According to r2SCAN+rVV10, Ba2Sr2Sn3O10 in Cmce has an atomic volume of 14 A^3/atom.
According to r2SCAN+U, NaNi3O6 in No. 12 has an atomic volume of 11 A^3/atom.
According to r²SCAN, Na2MgSi in No. 194 has an atomic volume of 23 A^3/atom.
According to r²SCAN, W3Ni4Pt2 in No. 71 has an atomic volume of 13 A^3/atom.
According to r²SCAN, Ni9Cu3Ge4P2 in No. 189 has an atomic volume of 12 A^3/atom.
At the r2SCAN+U level, Ba4Cu3O6Se in No. 229 shows an atomic volume of 17 A^3/atom.
According to PBEsol, Li3TiTaSi2O10 in No. 67 has an atomic volume of 11 A^3/atom.
At the PBEsol level, YbNiIn2 in No. 63 shows an atomic volume of 20 A^3/atom.